Calculated properties

[r²SCAN+rVV10] Cmc21 HfGeTe4(010) on F-43m GaAs(110): work of separation = 0.333 J/m², shortest distance across = 3.03 Å, interface dipole = -0.461 eV
[r²SCAN+rVV10] ruthenium diphosphide (001) with a niobium phosphide (101) overlayer (remark: this method failed a lab check: work of separation): work of separation = 3.25 J/m²
[r²SCAN+rVV10] yttrium orthovanadate (100) with a cubic hafnium oxide (111) overlayer: work of separation = 1.38 J/m², shortest distance across = 2.10 Å, interface dipole = -0.387 eV
[r²SCAN+rVV10] Fm-3m Al(111) on I-42d AgAlTe2(110) (remark: this method failed a lab check: work of separation): work of separation = 0.629 J/m²
[r²SCAN+rVV10] silicon(111) with a platinum(111) overlayer, coincidence cell 2 (remark: this method failed a lab check: work of separation): work of separation = 3.98 J/m²
[r²SCAN+rVV10] P-3m1 Ba3MgNb2O9(01-11) on P63/mmc WSe2(0001), fit 2: work of separation = 0.524 J/m², shortest distance across = 3.00 Å, interface dipole = 0.378 eV
[r²SCAN+rVV10] P212121 BaSiO3(001) on R-3m NaInS2(10-11): work of separation = 0.518 J/m², shortest distance across = 2.12 Å, interface dipole = -0.251 eV
[r²SCAN+rVV10] CaO2H2(0001) with a zinc oxide (10-10) overlayer: work of separation = 0.880 J/m², shortest distance across = 1.51 Å, interface dipole = 2.92 eV